Simulation summary

r²SCAN+rVV10 run on substrate-free HfO₂ film with a thickness of 12 cation layers, cut parallel to the (101) plane of the polar Pca21 crystal, polar axis c, 1×2 cell, with 1 × (O²⁻ added on the positive face and O²⁻ taken off on the negative face) per 73 Å² cell (remark: the same calculation in HSE06 missed its lab check; the k-mesh can miss a band edge) finished: IP (bulk VBM, P⁺ surface) = 7.26 eV, ionization energy from the bulk VBM at the negative polar surface = 6.43 eV
one-shot HSE06 on r²SCAN+rVV10 orbitals and geometries run on a free-standing (100) film of 8 cation layers cut from tetragonal (P42/nmc) Hf0.5Zr0.5O2, indexed on a 3.6 × 3.6 × 5.2 Å cell, Hf and Zr in alternate planes, at -1.5% biaxial strain, bare (remark: not checked against measurements; the film left that phase as it relaxed, and what it became depends on the search; the k-mesh can miss a band edge) finished: ionization energy averaged over both surfaces = 6.61 eV, electron affinity χ (two-surface average) = 1.52 eV, calculated bandgap energy (counting any surface states) = 5.09 eV
r²SCAN+rVV10 run on substrate-free ultrathin film of anatase-type TiO₂ (parent space group I41/amd, (112) orientation, 6 cation layers), with 1 × (O replaced by NH) on each face per 29 Å² cell (remark: not checked against measurements; sensitive to the arrangement of H; the k-mesh can miss a band edge) finished: ionization energy averaged over both surfaces = 6.59 eV, electron affinity χ (two-surface average) = 4.47 eV, calculated bandgap energy (counting any surface states) = 2.12 eV
one-shot HSE06 on r²SCAN+rVV10 orbitals and geometries run on a free-standing (011) film of 7 cation layers cut from polar orthorhombic (Pca21) ZrO2, polar axis c, bare (remark: this method missed its lab check; it may have no barrier to the lower form; only metastable; the k-mesh can miss a band edge) finished: IP (bulk VBM, P⁺ surface) = 6.17 eV, ionization energy from the bulk VBM at the negative polar surface = 7.80 eV
one-shot HSE06 on r²SCAN+rVV10 orbitals and geometries run on 5-cation-layer free-standing (110) slab of α-PbO₂-structured SnO₂ (Pbcn), indexed on a 4.7 × 5.7 × 5.2 Å cell, bare (remark: this method missed its lab check; the k-mesh can miss a band edge) finished: IP (bulk VBM, average of both sides) = 8.77 eV